Ga3AlAs2Bi2 [Cm] was studied in PET-MAD-S 1.6+D3(BJ) (machine-learned potential), where its ΔE_f equals -0.2 eV per atom. VReSi4 [C2/m] was studied in GGA-PBE (remark: doubtful: it includes the strain energy of another functional's geometry), where its ΔE_f equals -0.4 eV per atom. A neutral Ga vacancy (next to 4 P) in Ga4P3As [Amm2] (32-atom cell) was studied in WC (remark: doubtful: the moment doesn't fit the electron count, so bands are partly filled on this k-mesh), where its total magnetic moment per cell equals 1.246 μ_B and its highest spin moment of any atom equals 0.304 μ_B. A (001)-oriented surface of rubidium fluoride [Fm-3m] (8.2 Å film) was studied in HSE06@PBE, where its calculated bandgap equals 6.8 eV. In the lab, bulk RbF (Fm-3m) shows a band gap of 10.0 eV (approximate value).